Computed values

| Formula | Case | Theory | Remark | Change in adsorption energy from the clean surface (positive if weaker) [eV] |
|---|---|---|---|---|
| chd adsorbed on Rh(111) precovered with 1.9 (EtCp) per nm² | 1.57 nm² cell, chd: 1,3-cyclohexadiene | r2SCAN+rVV10//rev-vdW-DF2 | the same calculation in rev-vdW-DF2 missed its lab check on clean surfaces; the slab's lower magnetic state isn't used; the clean surface's cell may differ in width | 0.45 |
| EtCp adsorbed on Ni/Si-terminated NiSi(111) precovered with 1.3 (EtCp) per nm² | surface cell area 1.54 nm² | RPBE//rev-vdW-DF2 | the same calculation in rev-vdW-DF2 missed its lab check on clean surfaces; the clean surface's cell may differ in width | 0.14 |
| SiH2I2 adsorbed on Si-terminated C54-TiSi2(111) precovered with 10.3 CH3 per nm² | 1.36 nm² cell | optB88-vdW//rev-vdW-DF2 | the same calculation in rev-vdW-DF2 missed its lab check on clean surfaces; the surface itself rearranges; the layer rearranges into a lower form than its reference; a pose with a barely broken bond is lower; an adsorbed state may be short-lived; it may split as it lands; the layer has a lower arrangement that the search missed; may include a further rebuilding of the surface; it binds differently on the clean surface | -0.03 |
| (CH3)3CNH2/Ir(111) with 1.9 EtCp nm⁻² preadsorbed | surface cell area 1.61 nm² | r2SCAN+rVV10//rev-vdW-DF2 | the same calculation in rev-vdW-DF2 missed its lab check on clean surfaces; the clean surface's cell may differ in width | 0.30 |
| CH3OH on Ru(10-15) with 1.2 chd nm⁻² preadsorbed | 1.69 nm² cell, chd: 1,3-cyclohexadiene | RPBE//rev-vdW-DF2 | the same calculation in rev-vdW-DF2 missed its lab check on clean surfaces; the clean surface's cell may differ in width | 0.27 |
| SiHCl2 on Si-terminated tetragonal WSi2(112) in the presence of preadsorbed oxygen (12.9 × 10¹⁴ atoms/cm²) | surface cell area 1.24 nm² | RPBE//rev-vdW-DF2 | the same calculation in rev-vdW-DF2 missed its lab check on clean surfaces; the surface itself rearranges; an adsorbed state may be short-lived; may include a further rebuilding of the surface | 1.05 |
| MoOCl4 adsorbed on Si-terminated Mo3Si(110) precovered with 7.4 Cl per nm² | 1.35 nm² cell | r2SCAN+rVV10//rev-vdW-DF2 | the same calculation in rev-vdW-DF2 missed its lab check on clean surfaces; the layer rearranges into a higher form than its reference, and a lower one may exist; it binds differently on the clean surface | 2.29 |
| MoO2Cl2 adsorbed on Mo(321) precovered with 7.2 CO per nm² | 1.11 nm² cell | RPBE//rev-vdW-DF2 | the same calculation in rev-vdW-DF2 missed its lab check on clean surfaces; the layer rearranges into a higher form than its reference, and a lower one may exist; it may split as it lands; an adsorbed state may be short-lived | 1.70 |
| AlCl3 adsorbed on Al/Ni-terminated NiAl(110) precovered with 2.4 dmap per nm² | 1.64 nm² cell, dmap: 1-dimethylamino-2-propoxide | rev-vdW-DF2 | this method missed its lab check on clean surfaces; the layer has a lower arrangement that the search missed; the clean surface's cell may differ in width | -0.41 |
| SiHCl3 adsorbed on Ni-terminated δ-Ni2Si(100) (axes b < a < c) precovered with 5.7 Cl per nm² | 1.05 nm² cell | RPBE//rev-vdW-DF2 | the same calculation in rev-vdW-DF2 missed its lab check on clean surfaces; an adsorbed state may be short-lived; it may split as it lands | 1.09 |
| SiH3SiHSiH3 adsorbate on the Si-terminated (111) surface of CoSi2 precovered with 3.4 C₂H₅C₅H₄ per nm² | surface cell area 1.49 nm² | RPBE//rev-vdW-DF2 | the same calculation in rev-vdW-DF2 missed its lab check on clean surfaces; an adsorbate has partly split; a bond is so stretched that an adsorbate may be little more than its pieces; an adsorbed state may be short-lived; the layer has a lower arrangement that the search missed; the clean surface was searched harder than the layer; the clean surface's cell may differ in width | 2.88 |
| TiCpCl3 adsorbed on Al-terminated Al3Ti(110) precovered with 7.1 CH3 per nm² | surface cell area 1.4 nm² | optB88-vdW//rev-vdW-DF2 | the same calculation in rev-vdW-DF2 missed its lab check on clean surfaces; an adsorbed state may be short-lived; the layer has a lower arrangement that the search missed; the layer is metastable; it binds differently on the clean surface | 0.44 |
| Si3H8 adsorbed on Si-terminated NbSi2(10-12) precovered with 13.7 Si per nm² | 1.53 nm² cell | RPBE//rev-vdW-DF2 | the same calculation in rev-vdW-DF2 missed its lab check on clean surfaces; an adsorbed state may be short-lived; it may split as it lands; the layer has a lower arrangement that the search missed; it binds differently on the clean surface | 0.51 |
| IrF6 adsorbed on Si-terminated IrSi(011) (axes b < a < c) precovered with 5.1 F per nm² | 1.57 nm² cell | rev-vdW-DF2 | this method missed its lab check on clean surfaces; an adsorbed state may be short-lived; it may split as it lands | 3.06 |
| HCl adsorbed on Co/Si-terminated CoSi(100) precovered with 15.4 H per nm² | 1.17 nm² cell | rev-vdW-DF2 | this method missed its lab check on clean surfaces; it binds differently on the clean surface | 0.16 |